{"compound": "rutile SnO2", "space_group": "P4_2/mnm", "system": "Ca dopant on a Sn site (CaSn), lowest-energy structure taken separately for each charge", "method": "DD-r2SCAN", "remark": "not checked against measurements", "relaxation volume (charge -2, Fermi level at the valence band top) [Å³]": 12.1, "relaxation volume (charge -2, Fermi level at the conduction band bottom) [Å³]": -5.1, "slope of the formation energy with tensile biaxial strain in the (001) plane (charge -2, Fermi level at the valence band top) [meV/%]": -203, "slope of the formation energy with tensile strain under uniaxial stress along [100] (charge -2, Fermi level at the valence band top) [meV/%]": -40}
{"compound": "Ta4N3", "space_group": "I4/mmm", "system": "Mo interstitial (Mo_i), NaCl-derived structure with ordered structural vacancies", "method": "DFT-r2SCAN", "remark": "not checked against measurements; the ideal crystal is unstable in this method", "solution energy (against bulk Mo) [eV]": 8.38}
{"compound": "AbC BcA parallel bilayer of CdI2-structured PbBr2", "system": "stacking written from the bottom layer up, anion sites capitalized", "method": "rev-vdW-DF2", "remark": "not checked against measurements", "computed band gap [eV]": 2.65}
{"compound": "sapphire (Al2O3)", "system": "C–Ge defect pair (CAl–GeAl), charge +1, spin 1/2, about C3 symmetry, nucleus: O with 1 C at 1.39 Å and 3 Al at 1.97 to 2.16 Å, 1.39 Å from the atom with the most spin, mean of 3 alike", "method": "r2SCAN on HSE06 geometries", "quadrupole coupling eQVzz/h of ¹⁷O [MHz]": -9.08, "net spin on the atom (in its Voronoi cell) [electrons]": 0.064}
{"compound": "initially bare Ge(100), with buckled dimers (p(2×2)), after adsorbing 9.4 Cl per nm²", "system": "removal of one surface atom as GeCl4(g), 1.28 nm² cell", "method": "RPBE//r2SCAN+rVV10", "remark": "not checked against measurements; a rebuilt layer, which a real surface needn't reach; an upper bound", "removal energy (at the easiest site found, with any ligands taken from the surface) [eV]": -0.49}
{"compound": "As-site-doped InAs (F-43m) with 2.8×10²⁰ Sb atoms per cm³ (1.56% of that sublattice)", "system": "periodically repeated neutral impurity, at the pure host's r2SCAN+rVV10 lattice constants, SOC not included", "method": "DFT-r2SCAN", "remark": "not checked against measurements", "dopant scattering potential for electrons (rms matrix element times cell volume, between states 0.45 Å⁻¹ apart and 1.25 eV from the band edge) [eV Å³]": 53}
{"compound": "amorphous indium gallium zinc oxide with an atomic ratio of In:Ga:Zn = 1:4:1", "system": "O atom (bonded to 3 Ga and 1 Zn; 2.60 Å from the defect) at interstitial H (charge -1; as H on metal; nearest metals Ga at 1.6 Å, Zn at 1.8 Å, Ga at 2.8 Å, Ga at 2.9 Å and In at 3.1 Å)", "method": "DFT-r2SCAN", "remark": "not checked against measurements; a learned potential made the glass; usually not the lowest form at this charge; includes a lasting rearrangement of the glass; without the cell's charged background, about 0.2 eV higher per unit of positive charge; with the core hole its sign may differ", "initial-state O 1s binding-energy shift (relative to its element's mean in the defect-free film) [eV]": -0.16, "initial-state O 1s binding-energy shift (relative to the same atom without the defect) [eV]": -0.03}
{"compound": "P at the Σ5 (310)[001] symmetric tilt grain boundary in bcc W", "system": "interstitial solute, 3.15×10¹⁴ atoms/cm²", "method": "PBEsol + Landauer transport", "remark": "the same calculation in r2SCAN missed its lab check on pure metals' clean boundaries; the solute changed the boundary's structure; may not be converged", "specific resistance added to the clean boundary's [fΩ m²]": 0.060, "specific resistance [fΩ m²]": 1.08, "mean electron reflection probability [%]": 50.8, "Landauer conductance per area [×10¹⁵ S/m²]": 0.4683}
{"compound": "amorphous HfO2 with 6.7 OH per nm²", "system": "etch step *Hf + *OH + HF(g) + NH3(g) → *Hf-F + H2O(g) + NH3(g) (HF turning OH into H2O, with NH3 as the proton's relay), 1.19 nm² cell", "method": "HSE06-D3(BJ)//r2SCAN+rVV10", "remark": "not checked against measurements; a higher saddle may lie on the way; one patch of a glass that a learned potential made; the saddle covers only a later part of the step", "activation barrier (from the start of the path) [eV]": 0.03, "transition-state energy (relative to the separated reactants) [eV]": -1.51}
{"compound": "NbSi2", "space_group": "P6_222", "system": "Pd dopant on a Si site (PdSi)", "method": "DFT-r2SCAN", "remark": "not checked against measurements", "solution energy (against bulk Pd and bulk Si) [eV]": 1.13}
{"compound": "NaCl", "space_group": "Fm-3m", "system": "under [110] uniaxial tensile stress", "method": "DFT-r2SCAN", "transverse strain (along [001], at 1% tensile strain) [%]": -0.1, "transverse strain (along [001], at 2.5% tensile strain) [%]": -0.3, "transverse strain (along [001], at 5% tensile strain) [%]": -0.6, "transverse strain (along [001], at 7.5% tensile strain) [%]": -1.0, "transverse strain (along [001], at 10% tensile strain) [%]": -1.5, "transverse strain (along [001], at 12.5% tensile strain) [%]": -1.9}
{"compound": "V_O + F near the interface of a-La2O3 on a-SiO2", "system": "0.5 Å from interface 1 on the amorphous La2O3 side", "method": "HISS", "remark": "one site in one model; includes a wider rearrangement of the stack; the same calculation in HSE06 missed its lab check", "transition level above valence band of amorphous La2O3 (+1/-1) [eV]": 3.98}
{"compound": "gas-phase NH3 addition to MoO2(acac)2 forming Mo(NH2O)(acac)2(OH)", "system": "acac: acetylacetonate", "method": "PW6B95-D3(BJ)//ωB97X-D3(BJ)", "remark": "not checked against measurements", "activation enthalpy at 298 K (from separated reactants, triplet path) [kJ/mol]": 278.7}
{"compound": "Mo2C", "space_group": "Pbcn", "system": "solute K atoms, chemical potentials bounded by the elemental phases or spontaneous vacancy formation, competing compounds not considered", "method": "PBEsol on r2SCAN geometries", "remark": "the same calculation in r2SCAN missed its lab check", "equilibrium activation energy of diffusion by Mo vacancies, from its most stable site (Mo-rich) [eV]": 5.21, "equilibrium activation energy of diffusion by Mo vacancies, from its most stable site (C-rich) [eV]": 4.91}
{"compound": "amorphous indium gallium zinc oxide with an atomic ratio of In:Ga:Zn = 4:1:1", "system": "O atom (bonded to 4 In; 3.21 Å from the defect) at an O vacancy with one H 2.5 Å away (charge -1; as H on metal; the missing O was bonded to 4 In; the metals nearest to the vacant site are In at 1.9 Å, In at 2.0 Å, In at 2.0 Å, In at 2.4 Å and In at 3.7 Å)", "method": "DFT-r2SCAN", "remark": "such values missed their lab check; a learned potential made the glass; the structure isn't a minimum in HSE06; it may ionize in a larger cell; metals trap two of the electrons, and in HSE06 such forms are almost never as stable as charge +1; includes a lasting rearrangement of the glass", "quadrupole coupling C_Q of ¹⁷O [MHz]": -2.37, "field-gradient asymmetry η": 0.76}
{"compound": "H2O* → OH* + H* on Ru(0001) with 1.3 hfac ligands per nm² preadsorbed", "system": "1.59 nm² cell, hfac: hexafluoroacetylacetonate", "method": "RPBE//rev-vdW-DF2", "remark": "the barrier may be too high, as the path starts above the reactants' lowest state; the clean surface's cell may differ in width", "energy of the transition state less that on the clean surface, both relative to the gas [eV]": 0.06}
{"compound": "tetragonal GeO2", "system": "Al–Ga defect pair (AlGe–GaGe), lowest-energy structure taken separately for each charge", "method": "DD-r2SCAN", "remark": "the pair may not be bound; not checked against measurements", "lowest principal value of the elastic dipole (positive if it expands the crystal) (charge -2, Fermi level at the valence band top) [eV]": 5.9, "middle principal value of the elastic dipole (positive if it expands the crystal) (charge -2, Fermi level at the valence band top) [eV]": 6.6, "highest principal value of the elastic dipole (positive if it expands the crystal) (charge -2, Fermi level at the valence band top) [eV]": 7.5}
{"compound": "aqueous cleavage of the Ge-Ge bond of GeH-Ge at a corner of a ten-atom cage cut from germanium and capped with H, as on a (111) face (a cluster model of germanium) by F⁻", "system": "with 3 extra water molecules treated explicitly, 1 mol L⁻¹ etchant, direct pathway involving no adduct", "method": "PBE0-D3(BJ)/SMD//B3LYP-D4", "remark": "this method missed its lab check", "Gibbs energy of the reactant complex relative to the separated reactants (25 °C) [kJ/mol]": 29.4, "Gibbs energy of the intermediate relative to the separated reactants (with the bond broken and a new group on the center, 25 °C) [kJ/mol]": 136.6, "Gibbs energy of the second transition state relative to the separated reactants (Ge-O forms and H transfer, 25 °C) [kJ/mol]": 167.9, "Gibbs energy of the product complex relative to the separated reactants (25 °C) [kJ/mol]": 104.7}
{"compound": "bare Ta(110)", "system": "surface Ta atom (bonded to H and 10 Ta, and to C and Si of the adsorbate; 0.2 Å above the adsorbate-free surface's top heavy atom) beside reacted SiHMe3 (split into C3H9Si (on Ta) and H (on Ta)), coverage 0.81 per nm²", "method": "r2SCAN on r2SCAN+rVV10 geometries", "remark": "other products may be lower", "Bader charge of Ta (ground state) [e]": 0.17, "Bader charge of Ta (with the core hole, counting its charge) [e]": -0.55}
{"compound": "amorphous indium gallium zinc oxide with an atomic ratio of In:Ga:Zn = 5:1:3", "system": "In atom (bonded to 6 O; 2.52 Å from the defect) at interstitial H (charge -1; as a hydroxyl; nearest metals In at 2.3 Å, Zn at 2.5 Å, In at 2.5 Å, In at 2.7 Å and Zn at 3.0 Å)", "method": "DFT-r2SCAN", "remark": "not checked against measurements; a learned potential made the glass; metals trap two of the electrons, and in HSE06 such forms are almost never as stable as charge +1; includes a lasting rearrangement of the glass; without the cell's charged background, about 0.2 eV higher per unit of positive charge; with the core hole its sign may differ", "initial-state In 1s binding-energy shift (relative to its element's mean in the defect-free film) [eV]": 0.04, "initial-state In 1s binding-energy shift (relative to the same atom without the defect) [eV]": -0.20}
{"compound": "hydroxylated monoclinic ZrO2(-111) carrying 2.3 on-top (terminal) OH, 2.3 bridging OH and 2.3 H2O per square nanometre", "system": "etch step HF(g) → F (on 1 Zr) + H (on 1 O) (HF splitting its H-F bond, starting over Zr and O), 1.33 nm² surface cell", "method": "r2SCAN+rVV10", "remark": "not checked against measurements", "activation barrier (from the adsorbed state) [eV]": 0.04, "transition-state energy (relative to the separated reactants) [eV]": -0.78, "reverse barrier [eV]": 0.85}
{"compound": "GaN (P63mc) with Sn on 2.78% of the N sites (1.2×10²¹ cm⁻³)", "system": "periodic array of neutral dopants, at the undoped r2SCAN lattice, no spin-orbit coupling", "method": "DFT-r2SCAN", "remark": "not checked against measurements", "computed mean energy of the majority-spin impurity band in the gap (above the valence band edge) [eV]": 1.31, "computed bottom of the majority-spin impurity band in the gap (above the valence band edge) [eV]": 0.88, "computed top of the majority-spin impurity band in the gap (above the valence band edge) [eV]": 1.73, "filling of the majority-spin impurity band in the gap [%]": 100, "share on Sn of the majority-spin impurity band in the gap [%]": 34, "share on Sn's neighbors of the majority-spin impurity band in the gap [%]": 23}
{"compound": "Ga2O3 (amorphous)", "system": "Ga atom (with a share of the trapped electrons; neighbours O at 1.85, 1.89 and 1.92 Å; nearest metal Ga at 2.41 Å; 5.18 Å from the defect) at interstitial H (charge -1; as a hydroxyl; nearest metals Ga at 2.4 Å, Ga at 2.6 Å, Ga at 2.8 Å, Ga at 2.8 Å and Ga at 2.9 Å)", "method": "LAK ΔSCF on r2SCAN geometries", "remark": "not checked against measurements; a learned potential made the glass; metals trap two of the electrons; without the cell's charged background, about 0.2 eV higher per unit of positive charge", "core-level Ga 2p binding-energy shift (relative to its element's mean in the defect-free film) [eV]": -0.43}
{"compound": "reactant complex of Sn(N(CH3)2)4 + CH3 → Sn(CH3NCH2)(N(CH3)2)3 + CH4 (gas-phase abstraction)", "system": "spin multiplicity 2", "method": "PW6B95-D3(BJ)//ωB97X-D3(BJ)", "remark": "not checked against measurements", "enthalpy at 298 K relative to the separated reactants [kJ/mol]": -5.1}
{"compound": "(101) surface of α-cristobalite SiO2 with 4.9 Q³ silanols per nm²", "system": "reaction O-AlH2(NEtMe2)* + H2O → O-AlH(OH)(NEtMe2)* + H2 (co-reactant's ligand exchange; following O-H* + AlH3(NEtMe2) → O-AlH2(NEtMe2)* + H2; the grafted Al is bonded to one O of the surface), 1.63 nm² supercell", "method": "HSE06-D3(BJ)//r2SCAN+rVV10", "remark": "r2SCAN+rVV10 missed its lab check on barriers", "activation barrier (from the adsorbed state) [eV]": 0.65, "transition-state energy (relative to the separated reactants) [eV]": -0.09, "reverse barrier (from the adsorbed products) [eV]": 1.41}
{"compound": "uncovered (111) face of iridium", "system": "surface Ir atom (bonded to 9 Ir, and to Cl of the adsorbate; 0.1 Å above the adsorbate-free surface's top heavy atom; one of 4 alike) beside intact adsorbed WCl6, adsorbate coverage of 0.98 per nm²", "method": "PBEsol ΔSCF on r2SCAN+rVV10 geometries", "remark": "its lab check passed, but had no case like this; at best metastable, as a reacted form is lower", "core-level Ir 4f7/2 binding energy (from the Fermi level, calibrated to one measured line) [eV]": 60.61, "core-level Ir 4f7/2 binding-energy shift (relative to the substrate's own line) [eV]": -0.19}
{"compound": "Si diffusion along the coincidence interface of Mo(001) with TiN(001)", "system": "8:9 lattice match, 45° rotation, strains of -0.7% and -0.7% in TiN", "method": "RPBE", "remark": "the same calculation in r2SCAN missed its lab check; an idealized interface", "activation energy including any defect formation (along [010]) [eV]": 3.17, "activation energy including any defect formation (along [-100]) [eV]": 3.17, "activation energy in the easiest direction minus the bulk's [eV]": -0.62, "activation energy in the easiest direction minus the bulk's, plus the segregation energy [eV]": -2.35}
{"compound": "Pd on Ni's site in amorphous Ni55W45", "system": "mean over sites", "method": "DFT-r2SCAN", "remark": "not checked against measurements; a learned potential made the glass", "substitution energy (against bulk Pd and bulk Ni) [eV]": 0.46}
{"compound": "an O vacancy with added 2 H near the interface of amorphous Al2O3 on SnO(001)", "system": "1.1 Å into the amorphous Al2O3 from interface 1", "method": "HSE06+D3(BJ)", "remark": "one site in one model; not checked against measurements", "binding energy (positive if bound) relative to 2 free H atoms (charge 0 before and after) [eV]": 5.66, "binding energy (positive if bound) relative to 2 free H atoms (Fermi level at the VBM of SnO) [eV]": 5.66, "binding energy (positive if bound) relative to 2 free H atoms (Fermi level at mid-gap of SnO) [eV]": 5.66, "binding energy (positive if bound) relative to 2 free H atoms (Fermi level at the CBM of SnO) [eV]": 5.66}
{"compound": "the reaction CH4* → CH3* + H* on Ni-terminated δ-Ni2Si(100) (axes b < a < c) precovered with 7.6 CH3 per nm²", "system": "1.05 nm² cell", "method": "optB88-vdW//rev-vdW-DF2", "remark": "the same calculation in rev-vdW-DF2 missed its lab check on clean surfaces' barriers; the layer rearranges into a higher form than its reference, and a lower one may exist; the search may have missed a lower arrangement of the layer", "activation barrier from the adsorbed reactant [eV]": 1.97, "reverse activation barrier from the separately adsorbed products [eV]": 0.29, "energy of the transition state relative to the gas-phase reactant [eV]": 1.79, "energy of the transition state less that on the clean surface, both relative to the gas [eV]": 1.14}
{"compound": "single Se atom on suspended graphene containing a 21.8° pentagon-heptagon tilt grain boundary", "system": "at the TS for diffusion through the layer", "method": "r2SCAN+rVV10", "remark": "bonds of the sheet break open", "harmonic wavenumber of the guest with the sheet held still (highest mode) [cm-1]": 412, "harmonic wavenumber of the guest with the sheet held still (2nd highest mode) [cm-1]": 329}
{"compound": "Ge4Se3S", "space_group": "P-1", "system": "vanadium (V, which isn't a vacancy) on Ge's site, an ordered alloy, on the 2i site with 1 S + 2 Se neighbours at a mean 2.53 Å", "method": "DFT-HSE06", "remark": "this method missed its lab check", "only stable charge [e]": 0.00}